Calculated properties

NaRb2TlI6 (R-3)
functional: r2SCAN
remark: doubtful
hole effective mass m_h* harmonically averaged over directions: 1.368 m_e

KAcSeTe (R3m)
functional: r2SCAN+D3(BJ)
hole effective mass m_h* harmonically averaged over directions: 0.622 m_e

CoTaO3 (R-3)
functional: r2SCAN+rVV10
remark: doubtful
hole effective mass m_h* harmonically averaged over directions: 5.148 m_e

CaZnSSe (Pmm2)
functional: PBEsol
remark: doubtful
hole effective mass m_h* harmonically averaged over directions: 1.356 m_e

Sr₂ZnO₂Br₂ (C2/m)
functional: AM05
hole effective mass m_h* harmonically averaged over directions: 1.671 m_e

CsKScBiSe₄ (P2/m)
functional: r2SCAN+D3(BJ)
hole effective mass m_h* harmonically averaged over directions: 0.766 m_e

ZnHfO₃ (R3̄)
functional: LDA
remark: doubtful
hole effective mass m_h* harmonically averaged over directions: 1.587 m_e

Cd₂Mg₅O₇ (R3m)
functional: PBEsol
hole effective mass m_h* harmonically averaged over directions: 1.165 m_e
Hill shear modulus: 33.66 GPa
Young's modulus (Voigt–Reuss–Hill average): 91.78 GPa
elastic constant C11: 166.3 GPa
elastic constant C12: 80.97 GPa

CsZnSb (P63/mmc)
functional: mBJ
hole effective mass m_h* harmonically averaged over directions: 0.177 m_e

Zn₄Se₂STe (I4̄2m)
functional: PBEsol
hole effective mass m_h* harmonically averaged over directions: 0.259 m_e
Hill shear modulus: 28.78 GPa
Young's modulus (Voigt–Reuss–Hill average): 75.03 GPa
elastic constant C11: 87.79 GPa
elastic constant C12: 51.26 GPa
elastic constant C13: 51.88 GPa

CaSiPAs (I2₁2₁2₁)
functional: PBEsol
hole effective mass m_h* harmonically averaged over directions: 0.315 m_e

sodium hydrogen selenide (P2₁/m)
functional: LDA
hole effective mass m_h* harmonically averaged over directions: 0.503 m_e
Hill shear modulus: 10.12 GPa
Young's modulus (Voigt–Reuss–Hill average): 26.67 GPa
VRH Poisson's ratio: 0.318
v_L (polycrystal): 3.420 km/s

Mg₄ZnCdAs₄ (Cm)
functional: PBEsol
hole effective mass m_h* harmonically averaged over directions: 0.362 m_e
Hill shear modulus: 20.36 GPa
Young's modulus (Voigt–Reuss–Hill average): 54.26 GPa
VRH Poisson's ratio: 0.333
v_L (polycrystal): 4.169 km/s

barium pyroarsenate (Imma)
functional: PBEsol
hole effective mass m_h* harmonically averaged over directions: 1.365 m_e
Hill shear modulus: 75.90 GPa
Young's modulus (Voigt–Reuss–Hill average): 192.5 GPa
VRH Poisson's ratio: 0.268
v_L (polycrystal): 6.215 km/s

ScBiS₃ (R3c)
functional: GLLB-SC
hole effective mass m_h* harmonically averaged over directions: 1.062 m_e

Cu₂ZnSiS₃Te (Cm)
functional: PBEsol
remark: doubtful
hole effective mass m_h* harmonically averaged over directions: 0.679 m_e

Ga₆P₃Sb₂As (Cm)
functional: LDA
remark: doubtful: the gap is so narrow that the bands may be inverted
hole effective mass m_h* harmonically averaged over directions: 0.121 m_e

Cu₂Ga₂STe₃ (C2)
functional: r2SCAN
hole effective mass m_h* harmonically averaged over directions: 0.243 m_e

CsScSeTe (R3m)
functional: r2SCAN
remark: doubtful
hole effective mass m_h* harmonically averaged over directions: 0.413 m_e

Bi₂ZrO₅ (Cmc2₁)
functional: HSE06
remark: doubtful
hole effective mass m_h* harmonically averaged over directions: 2.823 m_e

Zn2SiO4 (I-42m)
functional: LDA
hole effective mass m_h* harmonically averaged over directions: 1.778 m_e

Tl₄AgBr₃I₂ (C2/m)
functional: rev-vdW-DF2
hole effective mass m_h* harmonically averaged over directions: 0.894 m_e

LaHI₂ (R3m)
functional: r2SCAN+D3(BJ)
hole effective mass m_h* harmonically averaged over directions: 1.897 m_e

IrAlS (Pmn21)
functional: mBJ
hole effective mass m_h* harmonically averaged over directions: 0.485 m_e